When SbScTe3 [R3m] is calculated with r2SCANh, the calculated band gap is 1.20 eV. We ran DFT-r2SCAN on Fe4Pt5 (411) [I4/mmm] and found that its surface energy is 2.02 J/m2. We ran DFT-HSE06 on Ag2CdS2Se2Si [Pc] and found that its formation energy is -0.54 eV/atom. We ran DFT-r2SCAN on Al7Co2Fe2 [C2/m] and found that its shear modulus is 90 GPa and its Young's modulus is 222 GPa. We ran DFT-r2SCAN on BaIn6 [I4/mmm] and found that its magnetic moment is 0.00 μB/atom. We ran r2SCAN+rVV10 on cubic scandium fluoride (no spin) and found that its formation energy is -4.27 eV/atom. Measurements on ScF3 (Pm-3m) find a formation enthalpy of -1629.2 kJ/mol (298 K). We ran DFT-r2SCAN on a (10-10) slab of nickeline (nickel arsenide) (no spin) and found that its surface energy is 0.90 J/m2. When Cu6Sn5 (010) [C2/c] is calculated with DFT-r2SCAN, the work function is 4.39 eV. When AlFe3Y2 (11-23) [R-3m] is calculated with DFT-r2SCAN, the work function is 3.36 eV. When Ag2BaO2 [I41/amd] is calculated with QSGW with the vertex, the band gap by QSGW with the vertex is 3.92 eV and the least direct gap by QSGW with the vertex is 3.92 eV. We ran DFT-r2SCAN on NiP6Rh [C2/m] and found that its formation energy is -0.47 eV/atom. When As4CdGe2Zn [I-4] is calculated with the study of doping limits (r2SCAN+rVV10, against HSE06's band edges), the n-type doping limit below the conduction-band bottom is -0.15 eV and the p-type doping limit above the valence-band top is -0.11 eV. When a neutral nickel vacancy (V(Ni)) in GeNiO6Te [P-31c] (Ni-rich) is calculated with r2SCAN+U, the formation energy is 6.80 eV. We ran DFT-r2SCAN on In2O5Sn (101) [Pnma] and found that its surface energy is 1.16 J/m2. We ran DFT-r2SCAN on the (31-1) surface of HfZr2O [C2/c] and found that its work function is 3.68 eV. When a nitrogen interstitial defect (N(i)) in IrPt2 [P-3m1] is calculated with DFT-r2SCAN, the binding energy of one added N atom is -1.33 eV, the volume that one added N atom takes up is 10.6 Å³ and the change of the cell's net moment with one N atom added is 0.00 μB. When Mg2Pd3Tm3 [P63/mcm] is calculated with DFT-r2SCAN (remark: 4f levels left out), the calculated band gap is 0.00 eV. When Ba2O3Pd [Immm] is calculated with r2SCAN+rVV10, the density is 6.87 g/cm³, the energy above competing phases is -67 meV/atom and the cohesive energy is 5.15 eV/atom. We ran DFT-r2SCAN on CSiV2 (20-21) [P63/mmc] and found that its surface energy is 2.21 J/m2. We ran the study of a molecule's splitting in DFT (r2SCAN, on a path from the gas that only a learned potential relaxed) on the (10-10) surface of CaNd5In3 [P-62m] (remark: on the CaNdIn side of (10−10)) and found that its barrier to splitting gaseous H2 in r2SCAN is 0 eV. When Ca4O20Si4Sn3Ti (211) [P-1] is calculated with r2SCAN+rVV10, the semilocal electron affinity is 3.65 eV and the semilocal ionisation energy is 7.45 eV. We ran DFT-r2SCAN on LiSrSb [Pnma] (remark: no self-trapped carrier was found) and found that its hole self-trapping energy is 0.00 eV. When the (001) surface of Ca23MnHf4O32 [Cmmm] is calculated with DFT-r2SCAN, the surface energy is 0.83 J/m2. We ran r2SCANh on Cd7Te8Zn [F-43m] and found that its calculated band gap is 1.68 eV. When IrSeSn [P21/c] is calculated with optB86b-vdW, the density is 10.53 g/cm³ and the energy above competing phases is 0 meV/atom. When Ga5Ti2 [Cmcm] is calculated with DFT-r2SCAN, the shear modulus is 69 GPa and the Young's modulus is 172 GPa. When Cl6Cs3Mn [I4/mmm] is calculated with r2SCAN+U+rVV10, the calculated least direct gap is 1.52 eV and the calculated band gap with spin-orbit coupling is 1.47 eV. When zircon-type dysprosium vanadate (100) (atoms: as cut) is calculated with band alignment in G0W0 (on r2SCAN's bands) (remark: 4f levels left out), the ionisation energy by G0W0 is 8.83 eV and the electron affinity by G0W0 is 3.63 eV. When Cu3GePt4 [P4/mmm] is calculated with DFT-r2SCAN, the density is 15.63 g/cm³, the energy above competing phases is 121 meV/atom, the cohesive energy is 4.94 eV/atom and the states at Fermi level is 0.47 per eV per atom. When interstitial H in Pd3Tl [Pm-3m] is calculated with DFT-r2SCAN, the binding energy of one added H atom is 0.47 eV, the volume that one added H atom takes up is 1.9 Å³ and the change of the cell's net moment with one H atom added is 0.00 μB. We ran DFT-r2SCAN on Co3Si2Th [P6/mmm] (remark: the magnetic order is undecided) and found that its magnetic moment is 0.00 μB/atom. We ran r2SCAN+rVV10 on AlCuP2S6 [R3] and found that its magnetic moment is 0.00 μB/atom.